SrHgSn (space group P63mc), -1% uniaxial strain along [0001]; r2SCAN+SOC; density of states within about 0.2 eV of the Fermi energy: 0.117 states/eV per atom; strain energy: 0.119 meV per atom; uniaxial stress (tension positive): -0.138 GPa
BaCa2O3S3Zn3 (space group R3); MACE-MPA-0 (machine-learned potential); bulk modulus B_0: 61 GPa